Computed values

crystal, space group, functional, formation energy [eV per atom]
monoclinic Ca2OBrF, C2/m, r2SCAN, -3.21
orthorhombic BaCaSnSb2, Cmc2_1, r2SCAN+rVV10, -0.88
tetragonal NbMnPd6, P4/mmm, r2SCAN, -0.45
monoclinic C17H11MnN5S2, C2/c, r2SCAN+rVV10, -0.01